First-principles data

Task: estimate the r²SCAN result for tetragonal Ga1 In1 Te4 Zn1 (space group I4̄, no. 82) (remark: without LO-TO splitting).
Answer: highest zone-center phonon 217 cm⁻¹

Task: estimate the BEEF-vdW result for 1T-MoTe2 (space group P-3m1) (on the lattice of VTe2) (remark: doubtful: it relaxed to a cell whose proportions differ from the given one's by over 8%).
Answer: lowest optical phonon at the zone centre (negative if imaginary) 108.3 cm⁻¹

Q: What does r²SCAN give for trigonal O1 Sc6 (space group P3̄1m, no. 162) (ε_[0001] = -3%, uniaxial) (remark: without LO-TO splitting)?
A: The highest zone-center phonon is 369 cm⁻¹.

Q: What does r²SCAN give for TlSe-type InGaTe₂ (+2% equibiaxial strain in (110)) (remark: doubtful)?
A: The lowest optical phonon at the zone centre (negative if imaginary) is -34.85 cm⁻¹.

Q: What does PBEsol give for tetragonal Au1 Cu4 (space group I4/m, no. 87) (remark: without LO-TO splitting)?
A: The highest zone-center phonon is 216 cm⁻¹.

Q: What does HSE06 give for orthorhombic Al2 Cr3 Fe2 Re1 (space group Fmmm, no. 69)?
A: The bulk modulus is 253 GPa.

Task: estimate the HSE06 result for rhombohedral Au1 Sb1 Sn2 (space group R3̄m, no. 166) (+1% equibiaxial strain in (0001)) (remark: without LO-TO splitting).
Answer: highest zone-center phonon 125 cm⁻¹

Q: What does r²SCAN+D3(BJ)-ATM give for tetragonal Cd1 K2 O4 Sn1 (space group I4̄, no. 82)?
A: The volume is 18 Å³ per atom.

Task: estimate the AM05 result for tetragonal Ge1 Pt4 Si1 (space group P4/mmm, no. 123).
Answer: formation energy -0.6 eV per atom

Task: estimate the PBEsol result for monoclinic Mg3 S2 Se1 Te3 Zn3 (space group Cm, no. 8) (+2% [010] uniaxial strain, lateral dimensions fixed).
Answer: lowest optical phonon at the zone centre (negative if imaginary) 36.86 cm⁻¹, mean electronic relative permittivity 6.419 and long-wavelength refractive index (mean over directions) 2.534

Q: What does HSE06 give for YZrSn (space group P4/nmm)?
A: The density of states within about 0.2 eV of the Fermi level is 0.525 states/eV per atom.

Task: estimate the vdW-DF2 result for Na2PbOTe (space group P4/mmm).
Answer: extinction coefficient at 193 nm 1.462